DFT results

r2SCAN+U run on K3Ta2MoO9 [C2/m] finished: enthalpy of formation = -2.70 eV per atom
DFT (r2SCAN) run on ZrMnAs [Pnma] finished: average QTAIM atomic volume of Zr = 14.9 Å3, average QTAIM atomic volume of Mn = 13.5 Å3, average QTAIM atomic volume of As = 21.3 Å3
r2SCAN+U run on FeBO3 [P6_3/mmc] finished: avg. Bader charge (Fe) = 2.01 e, avg. Bader charge (B) = 2.44 e, avg. Bader charge (O) = -1.48 e
r2SCAN+rVV10 run on RbPaPo3 [P6_3/mmc] finished: average QTAIM atomic volume of Rb = 33.2 Å3, average QTAIM atomic volume of Pa = 23.4 Å3, average QTAIM atomic volume of Po = 53.2 Å3
r2SCAN+rVV10 run on Ca6Bi2AsP [P2_1/c] finished: hole effective mass at 2° from the normal to the ab plane = 0.37 m₀, effective hole mass parallel to b = 0.77 m₀, hole effective mass at 2 degrees from the crystallographic a direction = 1.5 m₀
r2SCAN+rVV10 run on Ba2Ga [I4/mmm] finished: reflectance dip wavelength = 680 nm, reflectivity at the dip wavelength = 52 %
hybrid DFT (HSE06) run on K3Y2UTe6 [C2/m] finished: calculated direct band gap = 1.41 eV
DFT (r2SCAN) run on Sr3Au4Si2 [C2/m] finished: elastic constant C11 = 95.4 GPa, elastic constant C12 = 43.4 GPa, elastic constant C13 = 43.5 GPa, elastic constant C22 = 140 GPa, elastic constant C23 = 48.8 GPa, elastic constant C33 = 99.9 GPa
r2SCAN+rVV10 run on Ba3DyInS6 [R-3c] finished: ΔE(VB1–VB2) = 0.00 eV
DFT (r2SCAN) run on FePd2Te2 [Ibam] finished: electric field gradient V_zz at Te = -15.6 ×10²¹ V/m², asymmetry parameter of the electric field gradient at Te = 0.09
DFT (r2SCAN) run on CaPd2F8 [C2/m] finished: electron effective mass = 3.10 m₀
DFT (r2SCAN) run on Sc2BiSe [R-3m] finished: K_0 = 74 GPa
DFT (r2SCAN) run on Ni7Sn [P-6m2] finished: enthalpy of formation = 0.02 eV per atom
DFT (r2SCAN) run on Sc2Pt2In3Al [Cm] finished: worst-axis resistivity scaling figure of merit ρ_0 × λ = 32.6 ×10⁻¹⁶ Ω m²
DFT (r2SCAN) run on NaAlP [C2/m] finished: a-axis electron effective mass = 0.25 m₀, electron mass parallel to the b-axis = 0.37 m₀, conduction-band effective mass normal to the (001) plane = 6.4 m₀
DFT (r2SCAN) run on CoIr3 [P-6m2] finished: elastic shear modulus = 156 GPa, E = 404 GPa, transverse contraction ratio = 0.29, density ρ = 19.5 g/cm3, hydrostatic bulk modulus = 327 GPa, A^U = 0.37